At the SOGGA11 level, TiNbC [No. 156] (P3m1 ordering, 25% unlike pairs) shows a density of electronic states g(E) within roughly 0.4 eV on either side of the Fermi level of 0.812 states/eV per atom and an energy relative to the P-3m1 ordering with 12% unlike pairs of 11.54 meV/atom. According to LAK, BaMn2N3 [No. 63] has a density of electronic states g(E) within roughly 0.4 eV on either side of the Fermi level of 0.504 states/eV per atom. At the r2SCAN+rVV10 level, Ni6Al5Ga [Cmmm] shows a density of electronic states g(E) within roughly 0.4 eV on either side of the Fermi level of 0.433 states/eV per atom. At the PBEsol level, Ni3PtPd3Al [No. 15] shows a density of electronic states g(E) within roughly 0.4 eV on either side of the Fermi level of 1.141 states/eV per atom, a spin polarization near the Fermi level of -29.85 % and a largest atomic spin magnetic moment of 0.496 Bohr magnetons. At the r²SCAN level, Zr5CdPb3 [No. 193] ((0001) biaxial strain, ε∥ = +1%, ε⊥ = 0) shows a density of electronic states g(E) within roughly 0.4 eV on either side of the Fermi level of 0.739 states/eV per atom, an E_strain of 3.515 meV/atom and an average in-plane stress (tensile positive) of 2.524 GPa. According to r²SCAN, CoPt12Li3 [No. 123] has a density of electronic states g(E) within roughly 0.4 eV on either side of the Fermi level of 0.630 states/eV per atom, a spin polarization near the Fermi level of -8.74 % and a largest atomic spin magnetic moment of 2.240 Bohr magnetons. According to PBEsol, SrMnSn3 [No. 221] (remark: not the ground state) has a density of electronic states g(E) within roughly 0.4 eV on either side of the Fermi level of 0.850 states/eV per atom, a GH of 17.82 GPa, an isotropic Young's modulus in the Voigt–Reuss–Hill (VRH) scheme of 47.87 GPa, a maximum zone-centre vibrational frequency of the computational cell of 278.8 cm^-1, a largest atomic spin magnetic moment of 2.330 Bohr magnetons and a νH of 0.343. According to PBEsol+SOC, CrPd8 [No. 139] ((110)-layered antiferromagnetic order) has a density of electronic states g(E) within roughly 0.4 eV on either side of the Fermi level of 1.351 states/eV per atom, a largest atomic spin magnetic moment of 2.520 Bohr magnetons, a maximum absolute m_orb over all atomic sites of 0.055 Bohr magnetons and an energy relative to the FM-initialized state of 0.89 meV per Cr atom.